Calculated properties

crystal	method	remark	result
P-6m2 NbN(10-10) on Cmcm ZrSi2(010)	r²SCAN+rVV10	-	W_sep 2.89 J/m2; shortest nearest-neighbour distance across the interface 2.14 Å
Ce(001) deposited on O-terminated PdCoO₂(0001)	r²SCAN+rVV10	this method failed its lab check	W_sep 5.34 J/m2; work of adhesion Wad (at most 2γ_metal) 2.92 J/m2; contact angle (CA) 0 deg